amorphous SiO₂ with 4.1×10¹⁴ OH/cm², (2,4-dimethylpentadienyl)(ethylcyclopentadienyl)ruthenium adsorbed on a full inhibitor layer of (dimethylamino)trimethylsilane (bound by SiMe3(NMe2) + H* → SiC3H9* + C2H7N; 2.8 per nm²), less one molecule per cell,, 1.45 nm² periodic slab model | ωB97M-V//r2SCAN+rVV10 (remark: not checked against measurements; one patch of a glass that a learned potential made; the slab has a lower form) | non-dissociative adsorption energy (negative if bound) -0.91 eV